α-cristobalite SiO2(101) with 4.9 F per nm², after replacing 1.8 O per nm² by 2 F each, 1.63 nm² cell by HSE06//r2SCAN+rVV10 => ΔV_vac relative to the unmodified surface, referenced to the bulk-like potential in the slab interior 0.09 eV
a-Si2N2O surface with 1.7 NH2, 3.4 OH and 3.4 NH per nm², after 5.1 HF per nm² have adsorbed, 1.18 nm² surface cell by rev-vdW-DF2//r2SCAN+rVV10 (remark: a rebuilt layer, which a real surface needn't reach; one patch of a glass that a learned potential made; the starting surface has a lower form) => ΔV_vac relative to the unmodified surface, referenced to the bulk-like potential in the slab interior 0.09 eV
4H-polytype SiC(0001) with a single H on each top Si atom, after it has adsorbed 12.2 H per nm², 0.98 nm² surface cell by rev-vdW-DF2//r2SCAN+rVV10 (remark: a rebuilt layer, which a real surface needn't reach; on the hexagonally stacked one of this polytype's two terraces; r2SCAN+rVV10 missed its lab check on level shifts) => ΔV_vac relative to the unmodified surface, referenced to the bulk-like potential in the slab interior -0.56 eV
initially clean rutile GeO2(110) with 0.9 adsorbed HF molecules per nm², 1.07 nm² surface cell by HSE06//r2SCAN+rVV10 (remark: sensitive to the slab's thickness) => ΔV_vac relative to the unmodified surface, referenced to the bulk-like potential in the slab interior -0.09 eV
initially bare Si(111), with adatoms and rest atoms (2×2), after adsorbing 2.6 F per nm², 1.53 nm² cell by HSE06//r2SCAN+rVV10 (remark: a rebuilt layer, which a real surface needn't reach; r2SCAN+rVV10 missed its lab check on level shifts) => ΔV_vac relative to the unmodified surface, referenced to the bulk-like potential in the slab interior 0.48 eV
F/H-terminated GaN(10-10) (F on every top Ga, H on every top N) with 2.0 HF nm⁻² adsorbed, 0.99 nm² surface cell by RPBE//r2SCAN+rVV10 => ΔV_vac relative to the unmodified surface, referenced to the bulk-like potential in the slab interior 0.14 eV
anatase-phase TiO2(001) slab, originally clean, partially S-exchanged (5.5 O per nm² replaced), 1.28 nm² surface cell by rev-vdW-DF2//r2SCAN+rVV10 (remark: the starting surface has a lower form) => ΔV_vac relative to the unmodified surface, referenced to the bulk-like potential in the slab interior 1.19 eV
initially bare α-MoO3(010), after replacing 1.5 O per nm² by S, 1.29 nm² cell by HSE06//r2SCAN+rVV10 (remark: the slab may be too thin) => ΔV_vac relative to the unmodified surface, referenced to the bulk-like potential in the slab interior -0.40 eV